DFT results

LAK on r²SCAN geometries gives an H on metal at an O vacancy holding one H (charge +1) in In-Ga-Zn oxide (amorphous, 1:1:2 metal atomic ratio) (remark: such values missed their lab check, which had only other elements; a learned potential made the glass; some sites include a lasting rearrangement of the glass) an average absolute quadrupolar coupling constant C_Q of H-2, 4 sites bonded to 2 Zn of 0.050 MHz.
LAK on r²SCAN geometries predicts that an H on metal at an O vacancy holding one H (charge +1) in In-Ga-Zn oxide (amorphous, 2:1:1 metal atomic ratio) (remark: such values missed their lab check, which had only other elements; a learned potential made the glass; some sites include a lasting rearrangement of the glass) has a ²H C_Q magnitude (mean of 24 sites) of 0.054 MHz, a smallest ²H NMR quadrupolar coupling magnitude C_Q in a set of 24 sites of 0.022 MHz, a highest absolute value of C_Q(²H) across 24 sites of 0.086 MHz, a site-to-site variation in the absolute ²H quadrupole coupling constant C_Q (1σ, 24 sites) of 0.018 MHz and an average absolute quadrupolar coupling constant C_Q of H-2, 4 sites bonded to 2 In of 0.050 MHz.
HSE06 on r²SCAN geometries gives a hydroxyl's H at an O vacancy holding two H (charge +2) in non-crystalline In₂O₃ (remark: such values missed their lab check, which had only other elements; a learned potential made the glass) a ²H C_Q magnitude (mean of 7 sites) of 0.260 MHz, a smallest ²H NMR quadrupolar coupling magnitude C_Q in a set of 7 sites of 0.222 MHz, a highest absolute value of C_Q(²H) across 7 sites of 0.289 MHz and a site-to-site variation in the absolute ²H quadrupole coupling constant C_Q (1σ, 7 sites) of 0.025 MHz.
r2SCAN meta-GGA gives an H on metal at interstitial H (charge -1) in amorphous InZnO_x (In/Zn = 1/2) (remark: such values missed their lab check, which had only other elements; a learned potential made the glass; some sites may ionize in a larger cell; some sites aren't minima in HSE06; some sites include a lasting rearrangement of the glass; most sites probably have a lower form) a ²H quadrupole coupling constant magnitude C_Q averaged over the 6 sites where the ²H bonds to 1 In and 2 Zn of 0.051 MHz and an average absolute quadrupolar coupling constant C_Q of H-2, 6 sites bonded to 2 Zn of 0.052 MHz.
HSE06 on r²SCAN geometries predicts that a hydroxyl's H at interstitial H (charge +1) in a-InGaZnO₄ obtained at a quenching rate of 270 K ps⁻¹ (remark: such values missed their lab check, which had only other elements; a learned potential made the glass; some sites include a lasting rearrangement of the glass) has a ²H C_Q magnitude (mean of 36 sites) of 0.249 MHz, a smallest ²H NMR quadrupolar coupling magnitude C_Q in a set of 36 sites of 0.129 MHz, a highest absolute value of C_Q(²H) across 36 sites of 0.309 MHz, a site-to-site variation in the absolute ²H quadrupole coupling constant C_Q (1σ, 36 sites) of 0.047 MHz and an unsigned quadrupolar coupling C_Q of the ²H nucleus, average of the 7 sites where its oxygen atom has bonds to 2 In and 1 Zn of 0.257 MHz.